Calculated properties

ωB97M-V/SMD//B3LYP-D4 run on the aqueous cleavage of the Si-H bond of Si(GeH3)(OH)2-H (a cluster model of SiGe) by F⁻, 3 further explicit waters, etchant at 1 mol/L, an alternative to the lowest path found, associative path (remark: this method missed its lab check) finished: Gibbs free energy of activation ΔG‡ at 25 °C for the greatest climb from the reactants or any previously reached minimum = 77.4 kJ/mol
LAK + a wind-force scattering model run on Mo in Im-3m, no. 229, Ti solute–vacancy exchange jump into a neighboring Mo site, d = 2.73 Å, Δ(x, y, z) = (0.5, 0.5, 0.5) in fractional coordinates (remark: the same calculation in r2SCAN missed its lab check; its sign is often wrong in transition metals) finished: electromigration wind-force coefficient K, Z*_wind × ρ, with j parallel to the jump vector (negative = force in the direction of electron flow) = 62 μΩ·cm